substrate-free Hf$_{0.5}$Zr$_{0.5}$O$_2$ film 6 cation layers thick, cut parallel to the (001) plane of the monoclinic P21/c crystal, strained -1.5% along both in-plane axes, Hf and Zr on alternating atomic planes, nothing adsorbed; r²SCAN+rVV10 (remark: not checked against measurements); average bond length d$_{avg}$ of O coordinated to 2 metal atoms at the surface with lower E$_{vac}$: 2.02 Å; average QTAIM atomic charge of O coordinated to 2 cations at the surface with the lower vacuum level: -1.27 e; average bond length d$_{avg}$ of O coordinated to 3 metal atoms at the surface with lower E$_{vac}$: 2.06 Å; average QTAIM atomic charge of O coordinated to 3 cations at the surface with the lower vacuum level: -1.28 e; average bond length d$_{avg}$ of O coordinated to 4 metal atoms at the surface with lower E$_{vac}$: 2.23 Å; average QTAIM atomic charge of O coordinated to 4 cations at the surface with the lower vacuum level: -1.36 e
am-HfO$_2$ with 6.7 F per nm² of surface, ligand transfer F* + Hacac → acac* + HF, which hands acac to a top Hf atom (originally bonded to 5 F and 1 O), cell area 1.19 nm²; r²SCAN+rVV10 (remark: one patch of a glass that a learned potential made; the surface is metastable, as it has a lower form); zero-point energy correction to the pre-reaction adsorption energy: 0.03 eV
gas-phase reaction IrCl(CO)3 → Ir(CO)3 + Cl; a collision-limit estimate on ωB97M-V//PBE0-D3(BJ) with Lindemann falloff (remark: not checked against measurements); log10 of an upper bound on the rate constant in s⁻¹ at 300 °C, in 100 Pa of N$_2$: -18.5
Al(CH$_3$CH(CH$_2$)CH$_3$)2Cl adsorbed on the Al-terminated RuAl(100) surface; optB88-vdW//rev-vdW-DF2 (remark: the same calculation in rev-vdW-DF2 missed its lab check); chemisorption or physisorption energy (negative if bound): -2.12 eV; formation energy relative to Al(s), CH$_4$(g), HCl(g) and H$_2$(g): 1.65 eV